DFT results

[r2SCAN+rVV10] single H atom adsorbed on W(110): shortest interatomic distance to W at the equilibrium adsorption site (lowest in energy) = 1.91 angstrom, vertical distance above the outermost atom of the clean surface, at the minimum-energy site = 1.10 angstrom, Bader charge at the most stable site = -0.50 e, absolute Hirshfeld spin moment of the adatom at its most stable site = 0.00 Bohr magnetons